harmonic transition-state theory on r²SCAN+rVV10//rev-vdW-DF2 predicts that the surface step Al(C2H5)3* + CuCl* → Al(C2H5)3Cl* + Cu* on the aluminum-terminated (001) face of θ-CuAl2 (remark: the same calculation in rev-vdW-DF2 missed its lab check on barriers; the surface itself rearranges; further bonds break past the saddle) has a log10 of the backward rate constant in s⁻¹ (300 °C, per site at unit coverages) of 6.6.
GGA-PBEsol predicts that interstitial B at the Σ3 (112)[1-10] symmetric tilt grain boundary in NiAl with the CsCl structure (Γ = 1/0.80 atoms/nm²) (remark: not checked against measurements) has a segregation energy from an interstitial site in bulk NiAl (negative if bound) (most stable site) of -1.82 eV.
r²SCAN predicts that an O atom (bonded to 2 Ga; to 3 Ga without the defect; 2.01 Å from the defect) at an O vacancy (charge +2; the missing O was bonded to 4 Ga; nearest metals Ga at 2.2 Å, Ga at 2.2 Å, Ga at 2.5 Å, Ga at 2.7 Å and Ga at 3.5 Å) in amorphous oxide of In and Ga in the atomic ratio 1:5 (remark: not checked against measurements; a learned potential made the glass; without the cell's charged background, about 0.2 eV higher per unit of positive charge; with the core hole its sign may differ) has an initial-state O 1s binding-energy shift (relative to its element's mean in the defect-free film) of -0.83 eV and an initial-state O 1s binding-energy shift (relative to the same atom without the defect) of -0.89 eV.
HSE predicts that B(O) in baddeleyite-type HfO2 (Wyckoff position 4e, coordinated by 3 Hf and 1 O at an average distance of 2.19 Å) has a distance from the B atom to its nearest neighbour, O (charge +5) of 1.43 Å, a displacement of the B atom from the lattice site (charge +5) of 2.23 Å, a distance from the B atom to its nearest neighbour, O (charge +3) of 1.50 Å, a displacement of the B atom from the lattice site (charge +3) of 1.38 Å, a distance from the B atom to its nearest neighbour, O (charge +1) of 1.54 Å and a displacement of the B atom from the lattice site (charge +1) of 1.36 Å.
a collision-limit estimate on ωB97M(2)//PBE0-D3(BJ) gives the gas-phase reaction [ZnHI]2 → 2 ZnHI (remark: not checked against measurements) a log10 of an upper bound on the high-pressure rate constant in s⁻¹ (200 °C) of 9.7, a log10 of an upper bound on the high-pressure rate constant in s⁻¹ (300 °C) of 10.9 and a log10 of an upper bound on the high-pressure rate constant in s⁻¹ (400 °C) of 11.7.
scalar-relativistic PBE0 gives a neutral Mn atom interacting with a neutral W atom in vacuum (lowest-energy state found, with respect to the isolated atoms) (remark: not checked against measurements; lacks spin-orbit coupling, which matters here) an interaction energy (1.6 Å apart) of 3.359 eV, an interaction energy (1.8 Å apart) of 0.513 eV and an interaction energy (2 Å apart) of -0.536 eV.
r²SCAN + harmonic transition-state theory gives Si dangling-bond defect backed by Ge, O and Si, one each, near the interface of HfO2/SiO2 on Si0.75Ge0.25(001) strained to Si (0.6 Å into the Si0.75Ge0.25 from interface 1, the upper (001) face of Si0.75Ge0.25 against SiO2, total charge 0, reaction: Si• + NH3 → Si-NH2 + H) (remark: one path at one site in one model; the bonds that change differ from those named; the released atom ends up bonded, not free; the products have a lower arrangement; only H's modes are counted; no tunnelling; not checked against measurements) a kinetic isotope effect on the reverse rate, hydrogen over deuterium (at 125 °C) of 2.2 and a kinetic isotope effect on the reverse rate, hydrogen over deuterium (at 400 °C) of 1.7.
r²SCAN+rVV10 predicts that F2 adsorbed on bare amorphous InGaZnO4 (coverage 0.86 per nm², intact) (remark: one small patch, and a learned potential made the glass; at best metastable, as a reacted form is lower in r2SCAN+rVV10) has a net Bader charge on the adsorbate of -0.04 e and a vacuum level shift on adsorption of -0.04 eV.
r²SCAN gives ZrO2:Ge (polar orthorhombic, Pca2_1) with Ge on 6.25% of cation sites and 1.56% of O sites vacant, the vacancies uncompensated (fully relaxed, single Zr30Ge2O63 SQS) (remark: not checked against measurements) a lattice constant a of 5.304 Å, a lattice constant b of 5.060 Å and a lattice constant c of 5.102 Å.
r²SCAN+rVV10 gives Mo4/W(110) (lowest-lying isomer found, unreacted with the support) (remark: this method missed its lab check) a binding energy per atom against isolated adatoms (positive if bound) of 0.28 eV, an energy to detach one atom as an isolated adatom of 0.67 eV, an energy per atom relative to the bulk metal of 0.47 eV, a binding energy per atom against free atoms (positive if bound) of 5.52 eV and an energy to split into adsorbed clusters of 2 and 2 atoms of 0.82 eV.
r²SCAN on HSE06 geometries predicts that interstitial Ru in diamond cubic Si (space group Fd-3m) (charge 0, spin 1, about Td symmetry, nucleus: Si with 4 Si at 2.35 to 2.39 Å and 1 Ru at 2.74 Å, 2.74 Å from the atom with the most spin, mean of 6 alike) (remark: the isotropic part lacks core polarization) has an isotropic ²⁹Si hyperfine coupling a of 1.71 MHz and an axial ²⁹Si hyperfine coupling b (A∥ = a + 2b) of 0.73 MHz.
transition-state theory on ωB97M-V//r²SCAN+rVV10 predicts that the reaction O-H* + Hf(OtBu)4 → O-Hf(OtBu)3* + tBuOH (Hf(OtBu)4 = tetrakis(tert-butoxo)hafnium) at a full inhibitor layer of acetic acid (bound by AcOH + OH* → C2H3O2* + H2O; 3.4 per nm²), less one molecule per cell, on a-SiO2 with a surface OH coverage of 4.1 per nm² (10 Pa gas pressure, 1.45 nm² cell) (remark: not checked against measurements; an unconfirmed saddle; one patch of a glass that a learned potential made; the separated products may be too high; the slab has a lower form; with estimated vibrations) has a log10 of the net rate per site in s⁻¹, ignoring competing reactions (150 °C) of 4.0, a log10 of the net rate per site in s⁻¹, ignoring competing reactions (250 °C) of 2.9 and a log10 of the net rate per site in s⁻¹, ignoring competing reactions (350 °C) of 1.4.
BEEF-vdW on rev-vdW-DF2 geometries gives an ordered monolayer of the alkyne C6H10 (R-C≡CH → RCC* + ½ H2, R = butyl) on clean Ru(0001) single-crystal surface (surface density 4.54 molecules per nm², 2 in each cell) (remark: this kind of calculation missed its lab check; such changes were mostly too negative) a change in work function on coating of -1.23 eV.
RPBE gives Pt2/Co(0001) (energetically best mounded or standing shape) a shortest Pt-Pt distance within the cluster of 2.39 Å, a shortest distance to a surface Co atom of 2.43 Å, a net Bader charge on the cluster of -0.56 e, a net Hirshfeld spin moment on the cluster of 1.1 μB and an adhesion energy against the free cluster frozen in this shape (positive if bound) of 3.31 eV.
r²SCAN predicts that an O atom (bonded to 2 Ga and 1 Zn; 2.77 Å from the defect) at interstitial H (charge -1; as H on metal; nearest metals Zn at 1.6 Å, Ga at 2.2 Å, Zn at 2.7 Å, Ga at 2.9 Å and In at 3.0 Å) in non-crystalline In–Ga–Zn oxide with [In]:[Ga]:[Zn] = 1:3:2 (remark: not checked against measurements; a learned potential made the glass; usually not the lowest form at this charge; without the cell's charged background, about 0.2 eV higher per unit of positive charge; with the core hole its sign may differ) has an initial-state O 1s binding-energy shift (relative to its element's mean in the defect-free film) of -0.44 eV and an initial-state O 1s binding-energy shift (relative to the same atom without the defect) of 0.01 eV.
B2GP-PLYP-D3(BJ)//ωB97X-D3(BJ) gives gaseous ZrMeCl (name: chloro(methyl)zirconium) (remark: not checked against measurements; spin-contaminated) an anion vertical detachment energy of 1.04 eV.
harmonic transition-state theory on optB88-vdW//rev-vdW-DF2 predicts that Ti(NH)Br3* → TiBr3* + NH* on N/Ti-terminated TiN(100) (remark: the same calculation in rev-vdW-DF2 missed its lab check on barriers) has a log10 of the forward rate constant in s⁻¹ (200 °C) of -13.6, a log10 of the forward rate constant in s⁻¹ (300 °C) of -8.8, a log10 of the forward rate constant in s⁻¹ (400 °C) of -5.5 and a log10 of the backward rate constant in s⁻¹ (300 °C, per site at unit coverages) of 6.9.
LAK on r²SCAN geometries gives an O atom (bonded to 2 In and 1 Ga; to 2 In, 1 Ga and 1 Zn without the defect; 2.99 Å from the defect) at an O vacancy (charge +2; the missing O was bonded to 3 In; nearest metals In at 2.5 Å, In at 2.5 Å, In at 2.5 Å, In at 3.3 Å and Zn at 3.4 Å) in non-crystalline In–Ga–Zn oxide with [In]:[Ga]:[Zn] = 2:1:2 (remark: such values missed their lab check; a learned potential made the glass; includes a lasting rearrangement of the glass) a quadrupole coupling C_Q of ¹⁷O of 4.15 MHz.
HSE06 on r²SCAN+rVV10 geometries gives the tetragonal (P42/nmc) phase of ZrO2 doped with Al on 6.25% of cation sites, with 1.56% of the O sites vacant for charge compensation (epitaxially strained to the (111) plane of the polar phase at 0% biaxial strain, in its own lowest-energy orientation, single Zr30Al2O63 SQS) (remark: the same calculation in r2SCAN+rVV10 missed its lab check) an energy relative to the polar Pca21 film of 6.1 meV per formula unit.
r²SCAN+rVV10//rev-vdW-DF2 predicts that adsorbed CCHCHCHC on Al/Co-terminated CoAl(110) (remark: the same calculation in rev-vdW-DF2 missed its lab check; the energy of spin polarization is rev-vdW-DF2's; the slab's lower magnetic state isn't used) has a formation energy (against CH4(g) and H2(g)) of 5.30 eV.
HSE predicts that interstitial O in zinc-blende GeSi (space group F-43m) (ordered model, neutral) (remark: from a small supercell, whose images affect the defect strongly) has a distance from O to Si (the nearest Si) of 1.60 Å, a distance from O to Ge (the nearest Ge) of 1.79 Å, a distance from O to Ge (the 2nd nearest Ge) of 2.84 Å, a distance from O to Si (the 2nd nearest Si) of 3.01 Å and a distance from O to Si (the 3rd nearest Si) of 3.06 Å.
harmonic transition-state theory on RPBE//rev-vdW-DF2 predicts that the surface reaction Al(CH3CH(CH2)CH3)(ads) + H(ads) → Al(ads) + CH3CH(CH3)CH3(ads) on IrAl(110) with Al/Ir termination has a log10 of the forward rate constant in s⁻¹ (200 °C, per site at unit coverages) of -8.2, a log10 of the forward rate constant in s⁻¹ (300 °C, per site at unit coverages) of -4.6, a log10 of the forward rate constant in s⁻¹ (400 °C, per site at unit coverages) of -2.0 and a log10 of the backward rate constant in s⁻¹ (300 °C, per site at unit coverages) of 4.1.
r²SCAN predicts that host Hf-O bond close to the interface of an amorphous HfO2 film on amorphous InGa3Zn2O8 (3.0 Å into the amorphous HfO2 from interface 1, total charge 0, reaction: among the atoms of Hf-O + HF, a step that breaks O-Hf, O-H, O-Hf, O-Hf, Hf-O, Hf-O and Hf-F and forms Zn-O, O-Hf, O-Hf, O-Hf, O-Hf, O-Hf, O-H, Hf-F, Hf-O, Hf-F and Hf-O) (remark: one path at one site in one model; a more direct path may be much lower; may include a change elsewhere in the stack; more than one step, with one saddle converged; only H's modes are counted, with one too many at the saddle; not checked against measurements) has a zero-point correction to the forward barrier (with hydrogen) of -0.036 eV, a zero-point correction to the forward barrier (with deuterium) of -0.025 eV, a zero-point correction to the reverse barrier (with hydrogen) of -0.020 eV, a zero-point correction to the reverse barrier (with deuterium) of -0.014 eV, a zero-point correction to the reaction energy (with hydrogen) of -0.016 eV and a zero-point correction to the reaction energy (with deuterium) of -0.011 eV.
HSE gives Ca3Cu2Al7 (space group R-3m, No. 166) (r2SCAN-relaxed structure) a product ρλ of resistivity and mean free path (constant mean free path, along a) of 13.4 ×10⁻¹⁶ Ω m², a product ρλ of resistivity and mean free path (constant mean free path, along c) of 24.9 ×10⁻¹⁶ Ω m² and a product ρλ of resistivity and mean free path (constant mean free path, from the conductivity's mean over directions) of 15.8 ×10⁻¹⁶ Ω m².